Simulation summary

Q: What does r2SCAN give for Np2PuO6 (space group Immm, #71)?
A: The mean electron effective mass is 7.90 electron masses.

Task: estimate the r²SCAN+rVV10 result for Cs3Y2ThS6 (space group C2/m).
Answer: states at Fermi level with spin-orbit coupling 0.31 per eV per atom

Q: What does r2SCAN give for Sr2Ag2Ge (space group C2/c, #15)?
A: The field gradient Vzz (Sr) is 2.38 ×10²¹ V/m², the field gradient's asymmetry (Sr) is 0.73, the quadrupole coupling size (Sr) is 17.6 MHz, the highest NQR line (Sr) is 2.79 MHz, the field gradient Vzz (Ag) is 18.6 ×10²¹ V/m² and the field gradient's asymmetry (Ag) is 0.17.

Q: What does r²SCAN+rVV10 give for C9H12O3S (space group P21, #4)?
A: The shear modulus is 6.5 GPa, the Young's modulus is 16.9 GPa, the Poisson ratio is 0.29, the density is 1.45 g/cm³, the hydrostatic bulk modulus is 13.0 GPa and the universal anisotropy index is 1.7.

Task: estimate the r2SCAN result for Ba2Pt4CuSb3 (space group P-4m2, #115).
Answer: density 10.7 g/cm³

Task: estimate the r2SCAN result for ZrV4Mo5 (space group P4/mmm).
Answer: formation energy -0.05 eV per atom

Task: estimate the r2SCAN result for ZrSb2 (space group I4/mcm).
Answer: unscreened plasma energy of free electrons 1.56 eV, lowest plasmon 17.00 eV, sunlight absorbed by an opaque piece 48 %, daylight through a 10 nm film 16 %, width of hyperbolic range 0.00 eV and mean interband ε2 from 800 to 2500 nm 19

Q: What does r2SCAN give for YGaSn2 (space group I4/mmm, #139)?
A: The electrons per atom (filled shells, Y 4d) is 2.4, the band centre from the Fermi level (filled shells, Y 4d) is -2.69 eV, the electrons per atom (filled shells, Ga 4s) is 1.4, the band centre from the Fermi level (filled shells, Ga 4s) is -5.77 eV, the electrons per atom (filled shells, Ga 4p) is 1.8 and the band centre from the Fermi level (filled shells, Ga 4p) is -3.52 eV.